Computed values

r²SCAN+rVV10 predicts that a regular Hf-O bond near the interface of amorphous HfO2 on amorphous InGaZn4O7 (1.7 Å into the amorphous HfO2 from interface 2, total charge 0, reaction: among the atoms of Hf-O + HF, a step that breaks In-F, Zn-F, Hf-O, Hf-O and O-H and forms Zn-O, O-H, Hf-F and Hf-F) (remark: one path at one site in one model; may include a change elsewhere in the stack; not checked against measurements) has a reaction energy, ΔE of 0.97 eV.